{"compound": "GaTeCl", "space_group": "Pnnm, orthorhombic", "method": "r²SCAN+D4", "smallest energy separation to the next band among states near the valence band maximum [eV]": 0.00, "hole effective mass in the lightest direction [mₑ]": 0.21, "largest principal effective mass of holes [mₑ]": 3.02, "vertical energy spacing from the valence band edge to the next band below [eV]": 0.15, "avg. intralayer hole eff. mass [mₑ]": 0.33}